Computed values

an optimally tuned hybrid (PBE-based) predicts that Na₄WO₅ (space group P-1, triclinic) has an optimally tuned short-range exact-exchange fraction of 25.5 % and a quadratic spread of the Wannier function used to tune the functional of 1.08 Å².
an optimally tuned hybrid (PBE-based) predicts that CuGa₅Se₈ (space group P-42m, tetragonal) has an optimally tuned short-range exact-exchange fraction of 32.1 % and a quadratic spread of the Wannier function used to tune the functional of 2.35 Å².
an optimally tuned hybrid (PBE-based) predicts that YVO4 (space group I41/amd) has an optimally tuned short-range exact-exchange fraction of 22.9 % and a quadratic spread of the Wannier function used to tune the functional of 1.11 Å².
an optimally tuned hybrid (PBE-based) gives Ba₃OSe₂ (space group C2/c, monoclinic) an optimally tuned short-range exact-exchange fraction of 39.9 % and a quadratic spread of the Wannier function used to tune the functional of 2.85 Å².
an optimally tuned hybrid (PBE-based) predicts that Al₅Sb₃Te₃ (space group Pmm2, orthorhombic) has an optimally tuned short-range exact-exchange fraction of 38.8 % and a quadratic spread of the Wannier function used to tune the functional of 3.07 Å².
an optimally tuned hybrid (PBE-based) predicts that AgBO₂ (space group Cc, monoclinic) has an optimally tuned short-range exact-exchange fraction of 40.9 % and a quadratic spread of the Wannier function used to tune the functional of 0.74 Å².
an optimally tuned hybrid (PBE-based) predicts that hexagonal YInO₃ (space group P6₃cm, hexagonal) has an optimally tuned short-range exact-exchange fraction of 26.0 % and a quadratic spread of the Wannier function used to tune the functional of 1.20 Å².
an optimally tuned hybrid (PBE-based) gives Cu₂HgGeSeS₃ (space group Cm, monoclinic) an optimally tuned short-range exact-exchange fraction of 26.2 % and a quadratic spread of the Wannier function used to tune the functional of 0.69 Å².
an optimally tuned hybrid (PBE-based) predicts that Cu₃VSe₂S₂ (space group Cmm2, orthorhombic) has an optimally tuned short-range exact-exchange fraction of 21.3 % and a quadratic spread of the Wannier function used to tune the functional of 0.68 Å².
an optimally tuned hybrid (PBE-based) gives ZnMo₂O₇ (space group P2₁, monoclinic) an optimally tuned short-range exact-exchange fraction of 23.5 % and a quadratic spread of the Wannier function used to tune the functional of 1.04 Å².
an optimally tuned hybrid (PBE-based) gives tetragonal SrHfO₃ an optimally tuned short-range exact-exchange fraction of 27.2 % and a quadratic spread of the Wannier function used to tune the functional of 1.23 Å².
an optimally tuned hybrid (PBE-based) predicts that Cd₃In₂S₆ (space group P3m1, trigonal) has an optimally tuned short-range exact-exchange fraction of 27.8 % and a quadratic spread of the Wannier function used to tune the functional of 2.01 Å².
an optimally tuned hybrid (PBE-based) predicts that Ag₂CdSnTe₃S (space group Cm, monoclinic) has an optimally tuned short-range exact-exchange fraction of 31.1 % and a quadratic spread of the Wannier function used to tune the functional of 3.22 Å².
an optimally tuned hybrid (PBE-based) gives Al2GeTe (space group I-42d) an optimally tuned short-range exact-exchange fraction of 26.6 % and a quadratic spread of the Wannier function used to tune the functional of 3.94 Å².